Calculated properties

Formula	Case	Theory	Remark	Reaction energy for separately adsorbed reactants and products [eV]
Ru–acac bond cleavage on Ru(10-11) (Ru(acac)(CO)* → Ru(CO)* + acac*)	acac: acetylacetonate	rev-vdW-DF2	this method puts whole depositions too far uphill	-0.13
the reaction Rh(acac)2* → Rh(acac)* + acac* on Si-terminated MnP-type RhSi(011) (axes b < a < c)	acac: acetylacetonate	rev-vdW-DF2	this method puts whole depositions too far uphill	-0.90